Calculated properties

[r2SCAN] CaLaC (#12) (remark: the magnetic order is undecided): maximum magnetic moment on an individual atom = 0.10 μ_B, spontaneous magnetization = 0.07 T, absolute value of the spin polarization at EF = 17 %
[r2SCAN] Na5UO5 (#12): maximum magnetic moment on an individual atom = 0.86 μ_B, spontaneous magnetization = 0.00 T, energy advantage of parallel spin alignment over the best alternative arrangement = -3 meV per magnetic atom
[r2SCAN] Rb2CoF4 (#139): maximum magnetic moment on an individual atom = 2.59 μ_B, spontaneous magnetization = 0.00 T, energy advantage of parallel spin alignment over the best alternative arrangement = -50 meV per magnetic atom
[r2SCAN] BaMnS2 (#62): maximum magnetic moment on an individual atom = 4.02 μ_B, spontaneous magnetization = 0.00 T, energy advantage of parallel spin alignment over the best alternative arrangement = -150 meV per magnetic atom